Compound	Space group	Case	Method	Remark	Result
PdCo6	R-3m, no. 166	-	MEAM (force field)	-	elastic constant C44 86.65 GPa; Poisson's ratio (Hill average) 0.313; longitudinal speed of sound in a polycrystal 5.968 km/s; transverse speed of sound in a polycrystal 3.112 km/s; elastic Debye temperature 456.5 K
AlGa2ScO6	C2/c, no. 15	-	HSE06	-	volume 11 Å³ per atom
Sn2MnO2Cl2	C2/m, no. 12	ultrathin sheet, 2-layer	r2SCAN	not the ground state	ionization potential 5.3 eV
ordered Sn0.5Ge0.1Si0.4	Cm, no. 8	Ge_Si[0] (next to 4 Sn), 30-site supercell	HSE06	-	theoretical widest gap near the Fermi level 0.808 eV; theoretical gap between filled and empty levels 0.808 eV
Sn2AgPd	-	thin (11-20)-oriented layer, ca. 10 Å thick, outermost tin exchanged for gallium	BEEF-vdW	-	work function 4.4 eV
Al2Ga4P4SbAs	Cmmm, no. 65	-	TPSS	-	theoretical band gap 0.0 eV
Al3RhMg3Si2	P31m, no. 157	Si_Mg[0], 54-atom cell, μ_i = μ_i(pure element)	LDA	doubtful: it includes the strain energy of another functional's geometry	defect formation energy 0.9 eV
Y2Pd6Sb3	P31m	-	HSE06	-	density of states within about 0.4 eV of the Fermi level 0.366 states/eV per atom
Ba2AgSi	-	(11-20) film, about 9 Å thick (on the ordered crystal's own axes), with Cu for the outermost Ag	HSE06	doubtful: the cells may be in different spin or electronic states, so their differences needn't come from the stated change	electron affinity 2.2 eV
NiPdGe2	P21/m, no. 11	Ga_Ge (8-fold site), 6.25% Ga substitution	r2SCAN	-	lattice constant a 5.567 Å; lattice constant b 3.487 Å; lattice constant c 6.065 Å; mean distance from the doped site to its 8 nearest neighbours 2.598 Å; change in volume per atom -0.208 %
Zn4Sc3Si2	P-62m, no. 189	(10-10)-oriented surface, 16.7 Å thick	HISS	-	work function 3.4 eV
LaCu2O4	I41/a	-	HSEsol	-	largest spin moment on one atom 0.469 μB
Pt2Y7Se2	Imm2, no. 44	Va_Pt[0], 33-site supercell	r2SCAN+SOC	-	density of states within about 0.4 eV of the Fermi level 0.801 states/eV per atom
GaAlNP	P-4m2	O substituting for N, 1 in 8	MACE-MPA-0 (machine-learned potential)	-	substitution energy -2.3 eV
AlGa2LaMg	I-4m2, no. 119	(100)-oriented surface, 8.6 Å thick	r2SCAN	-	mean distance to the nearest neighbour 2.728 Å; distance between the film's outermost nuclei 7.224 Å; shortest distance between two atoms 2.525 Å
ScNi2Ga	Fm-3m	-	PBEsol	-	density of states within about 0.2 eV of the Fermi level 0.596 states/eV per atom; mean Fermi velocity 4.753 10⁵ m/s
ordered Rb0.5K1.5AuSb	Pm, no. 6	Va_Au[0], 32-site supercell	LDA	-	theoretical widest gap near the Fermi level 0.654 eV; theoretical gap between filled and empty levels 0.000 eV
Sn3Y5LaN2	Imm2, no. 44	-	SevenNet-0 (machine-learned potential)	-	volume 26 Å³ per atom
Zn3Zr3N	Fd-3m, no. 227	Li_Zn (6-fold site), substitution level 1/12	HSE06	-	density of states within about 0.4 eV of the Fermi level 0.573 states/eV per atom
ZnAu2At4	I-42m, no. 121	(101)-oriented surface, 5.7 Å thick	PBEsol	-	mean distance to the nearest neighbour 2.656 Å; distance between the film's outermost nuclei 4.770 Å; shortest distance between two atoms 2.642 Å
CoMoGe	-	thin (001)-oriented layer, approximately 14 Å thick, indexed in the ordered unit cell, with Zr on the outermost Mo sites	PBEsol	-	work function 3.6 eV
Al2Co2Ti	R3m, no. 160	-	PBEsol+DMFT	-	largest lasting moment of a d shell in the paramagnet 0.386 μB; largest instantaneous moment of a d shell 1.652 μB; mass enhancement of the quasiparticles 1.577
InSe2	-	Va_In[0] in a sheet, 24-site supercell, μ_In at the In-rich limit	MS0	doubtful: it includes the strain energy of another functional's geometry	defect formation energy 3.9 eV
Al2SrGe2O8	P-3, no. 147	-	HLE17	-	mean electron mass 0.54 electron masses
MoSc6As2	P-62m, no. 189	Ta_Sc (12-fold site), substitution level 1/18	HSE06	-	density of states within about 0.4 eV of the Fermi level 0.446 states/eV per atom
Al5Cu4Co	C2/m, no. 12	(100)-oriented surface, 15.0 Å thick	r2SCAN+rVV10	-	density of states within about 0.2 eV of the Fermi level 0.391 states/eV per atom
SrAs2SeS3	P1	-	TM	-	volume 26 Å³ per atom
Zn2MgS3	Cmc21, no. 36	-	PBEsol	-	volume 20 Å³ per atom
MgIrZn2	I4/mmm	(100) surface, 7.6 Å film	r2SCAN	doubtful	density of states within about 0.2 eV of the Fermi level 0.488 states/eV per atom
ordered In0.25Ga0.25Al0.5N	P-42c, no. 112	Va_Al[0] (site 1 of 2), 32-atom cell, μ_i = μ_i(pure element)	r2SCAN	-	defect formation energy 9.3 eV
high-pressure clinoenstatite (magnesium metasilicate)	-	C_O (4-fold site), substitution level 1/24	LDA	-	net spin moment of the cell 2 μB; largest spin moment on one atom 1.495 μB
RhNbTaTi	P4mm, no. 99	(110)-oriented surface, 4.5 Å thick	mBEEF	-	density of states within about 0.2 eV of the Fermi level 1.049 states/eV per atom